DD-RSH-CAM with spin-orbit coupling run on AgZn2GaSe4 (space group I-42m) finished: calculated excess of the least direct gap over the band gap by DD-RSH-CAM = 0.00 eV
r2SCAN meta-GGA run on CoBe(310) slab (space group Pm-3m) finished: work function = 4.3 eV
a learned potential, quasi-harmonic to first order, on a structure that the potential relaxed and DFT didn't run on Ga2Si2O7 (space group C2/c) finished: mean linear thermal expansion at 300 K by a learned potential = 2.0 10⁻⁶/K, mean linear thermal expansion from 300 to 1000 K by a learned potential = 3.3 10⁻⁶/K, mean Grüneisen parameter at 300 K by a learned potential = 0.29, thermal pressure coefficient at 300 K by a learned potential = 0.72 MPa/K
r2SCAN meta-GGA run on Rb3Nb(O2)4 (space group I-42m) finished: formation energy = -1.5 eV/atom
r2SCAN meta-GGA run on wurtzite-stannite Cu2CdGeS4 (space group Pmn21), elements: Cd and Cu finished: energy of the cheapest swap of Cd and Cu = 0.37 eV
Boltzmann equation in r2SCAN+U run on Sc2TiO5 (space group Cmc2_1) finished: share of the lattice thermal conductivity that is tunnelling between modes at 300 K by the Boltzmann equation in r2SCAN+U = 6.48 %, ratio of the best direction's lattice thermal conductivity to the worst's at 300 K by the Boltzmann equation in r2SCAN+U = 1.22, lattice thermal conductivity in its worst direction at 300 K by the Boltzmann equation in r2SCAN+U = 8.36 W/(m K), mean width of the phonons, as a share of their frequency, at 300 K by the Boltzmann equation in r2SCAN+U = 2.12 %, mean lattice thermal conductivity at 300 K by the Boltzmann equation in r2SCAN+U = 9.58 W/(m K)
r2SCAN meta-GGA run on TiOF (space group P4_2/m) finished: density = 4.02 g/cm³, energy above competing phases = 25 meV/atom, cohesive energy = 6.16 eV/atom; vs observed: TiOF (rutile, P42/mnm): density = 4.22 g/cm³ (X-ray density, X-ray cell)
r2SCAN meta-GGA run on Y3InO6 (space group R-3) finished: lattice thermal conductivity in its best direction at 300 K by the Boltzmann equation in r2SCAN = 12.54 W/(m K), rise in the lattice thermal conductivity in r2SCAN at 300 K with one isotope of each element = 0.03 %
r2SCAN+rVV10 run on famatinite-type Cu3SbSe4 finished: shear modulus = 23 GPa, Young's modulus = 62 GPa; vs observed: shear modulus = 19 GPa (298 K), Young's modulus = 53 GPa (298 K)
HSE06, with r2SCAN's spin-orbit correction run on Ag2BeSnSe4 (space group I-4) finished: calculated band gap in the photodiode = 1.36 eV
r2SCAN meta-GGA run on TiVS3 (space group R-3) finished: shear modulus = 53 GPa, Young's modulus = 126 GPa
an optimally tuned hybrid run on N3H (space group Cc) finished: calculated band gap = 7.7 eV
Boltzmann equation in r2SCAN run on CsErO2 (space group P6_3/mmc) finished: share of the lattice thermal conductivity that is tunnelling between modes at 300 K by the Boltzmann equation in r2SCAN = 2.00 %, ratio of the best direction's lattice thermal conductivity to the worst's at 300 K by the Boltzmann equation in r2SCAN = 1.77, lattice thermal conductivity in its worst direction at 300 K by the Boltzmann equation in r2SCAN = 5.19 W/(m K), mean width of the phonons, as a share of their frequency, at 300 K by the Boltzmann equation in r2SCAN = 2.40 %, mean lattice thermal conductivity in r2SCAN at 300 K = 7.86 W/(m K)
r2SCAN meta-GGA run on V4Si2C(130) slab (space group Pbam) finished: surface energy = 2.7 J/m2
r2SCAN, of the electrons alone, at long wavelengths run on tetragonal BaO2 finished: birefringence = 0.070, refractive index = 1.832; vs observed: refractive index = 1.85 (at 589 nm, greatest principal value)
Boltzmann equation in r2SCAN run on Mg2Si (space group Fm-3m) finished: share of the lattice thermal conductivity that is tunnelling between modes at 300 K by the Boltzmann equation in r2SCAN = 1.00 %, ratio of the best direction's lattice thermal conductivity to the worst's at 300 K by the Boltzmann equation in r2SCAN = 1.00, lattice thermal conductivity in its worst direction at 300 K by the Boltzmann equation in r2SCAN = 12.44 W/(m K), mean width of the phonons, as a share of their frequency, at 300 K by the Boltzmann equation in r2SCAN = 1.40 %, mean lattice thermal conductivity in r2SCAN at 300 K = 12.44 W/(m K); vs observed: thermal conductivity = 7.9 W/(m K) (298 K, lattice part)